DFT results

Calculations on La₃Tl₃S₃TeSe₂ [No. 8] (applied [100]–[010] shear of +1.8%) with r²SCAN+rVV10 yield an energy difference ΔE with respect to the unstrained lattice of 0.767 meV atom⁻¹ and a shearing stress of 0.438 GPa.
Calculations on ordered Cd₀.₂₅Hg₀.₅Zn₀.₂₅S [No. 8] (uniaxial ε_[100] = -1.5%, ε⊥ = 0) with PET-OMat-S (machine-learned potential) yield an energy difference ΔE with respect to the unstrained lattice of 1.664 meV atom⁻¹ and a uniaxial stress (+ tensile, − compressive) of -1.433 GPa.
With r2SCAN meta-GGA, we obtain for α-calcium fluoride (uniaxial strain ε = -0.75% along [111]) an energy difference ΔE with respect to the unstrained lattice of 0.311 meV atom⁻¹ and a uniaxial stress (+ tensile, − compressive) of -0.740 GPa.
With r2SCAN meta-GGA, we obtain for Mg2STe [P3m1] (+2.25% biaxial strain in the (0001) plane) an energy difference ΔE with respect to the unstrained lattice of 6.600 meV atom⁻¹ and an average in-plane stress (σxx + σyy)/2 (tensile > 0) of 1.664 GPa.
Calculations on CdO (cadmium oxide) [No. 225] (-1.2% biaxial strain parallel to (001)) with PET-OMat-S (machine-learned potential) yield an energy difference ΔE with respect to the unstrained lattice of 2.229 meV atom⁻¹ and an average in-plane stress (σxx + σyy)/2 (tensile > 0) of -2.195 GPa.
With rigid-ion Morse (force field), we obtain for normal spinel magnesium aluminate (uniaxial ε_[111] = +2.4%, ε⊥ = 0) an energy difference ΔE with respect to the unstrained lattice of 6.131 meV atom⁻¹ and a uniaxial stress (+ tensile, − compressive) of 8.606 GPa.
With MACE-MPA-0 (machine-learned potential), we obtain for Ta₄W [No. 166] (uniaxial ε_[11-20] = -4.5%, ε⊥ = 0) an energy difference ΔE with respect to the unstrained lattice of 39.55 meV atom⁻¹ and a uniaxial stress (+ tensile, − compressive) of -17.05 GPa.
With rVV10, we obtain for ScSb₂Se₂S₂Br [No. 12] (uniaxial strain ε = +1% along [010]) an energy difference ΔE with respect to the unstrained lattice of 0.583 meV atom⁻¹ and a uniaxial stress (+ tensile, − compressive) of 0.721 GPa.
With PET-OMat-S (machine-learned potential), we obtain for Ba2LaRuO6 [R-3] (-1% uniaxial strain along [11-20]) (remark: not the ground state) an energy difference ΔE with respect to the unstrained lattice of -0.057 meV atom⁻¹ and a uniaxial stress (+ tensile, − compressive) of -0.234 GPa.
With GFN1-xTB (tight binding), we obtain for cubic gallium nitride (-1.2% biaxial strain parallel to (110)) an energy difference ΔE with respect to the unstrained lattice of 2.381 meV atom⁻¹ and an average in-plane stress (σxx + σyy)/2 (tensile > 0) of -2.486 GPa.
Calculations on A15 V₃Ge (applied [001]–[110] shear of +3.6%) with SevenNet-0 (machine-learned potential) yield an energy difference ΔE with respect to the unstrained lattice of 2.925 meV atom⁻¹ and a shearing stress of 1.917 GPa.
Calculations on ordered In₀.₃₇₅Ga₀.₆₂₅Se₀.₆₂₅S₀.₃₇₅ [No. 156] (ε_biax = +1.5% in the (0001) plane, all other strains zero) with DFT-LDA yield an energy difference ΔE with respect to the unstrained lattice of 4.000 meV atom⁻¹ and an average in-plane stress (σxx + σyy)/2 (tensile > 0) of 1.716 GPa.
Calculations on Cs₂SiS₃ [No. 12] (uniaxial ε_[010] = -2.25%, ε⊥ = 0) with GGA-PBEsol yield an energy difference ΔE with respect to the unstrained lattice of 1.982 meV atom⁻¹ and a uniaxial stress (+ tensile, − compressive) of -0.916 GPa.
Calculations on TiSi₂C₃ [No. 186] (uniaxial strain ε = +2% along [0001]) with r2SCAN meta-GGA yield an energy difference ΔE with respect to the unstrained lattice of 5.595 meV atom⁻¹ and a uniaxial stress (+ tensile, − compressive) of 8.036 GPa.
Calculations on ordered Mg₀.₂Zn₀.₈S₀.₆Se₀.₄ [No. 160] (uniaxial strain ε = +1.2% along [1-100]) with GGA-PBEsol yield an energy difference ΔE with respect to the unstrained lattice of 0.738 meV atom⁻¹ and a uniaxial stress (+ tensile, − compressive) of 0.939 GPa.
Calculations on LiLa2AuO2Se2 [P-4m2] (+1.6% biaxial strain in the (001) plane) with r2SCAN meta-GGA yield an energy difference ΔE with respect to the unstrained lattice of 4.016 meV atom⁻¹ and an average in-plane stress (σxx + σyy)/2 (tensile > 0) of 2.032 GPa.